Computed values

Q: What does ωB97M-V/SMD//B3LYP-D4 with 12 explicit outer waters plus a DLPNO-CCSD(T) correction found without them give for the reaction [Au(H₂O)₄]³⁺ + C₅H₇O₂⁻ ⇌ [Au(C₅H₇O₂)(H₂O)₃]²⁺ + H₂O in aqueous solution (ligand, in any protonation state: acetylacetonate) (remark: the same calculation in ωB97M-V/SMD missed its lab check; the method's mean absolute error on like measurements is 2.3 log units)?
A: The log K for binding at 25 °C is 27.8.

Task: estimate the ωB97M-V/SMD//B3LYP-D4 with 12 explicit outer waters plus a DLPNO-CCSD(T) correction found without them result for the aqueous equilibrium [Zn(H2O)6]²⁺ + C6H4NO2⁻ ⇌ [Zn(C6H4NO2)(H2O)4]⁺ + 2 H2O (ligand, in any protonation state: picolinate) (remark: the same calculation in ωB97M-V/SMD missed its lab check; the method's mean absolute error on like measurements is 2.3 log units).
Answer: log K for binding at 25 °C 8.5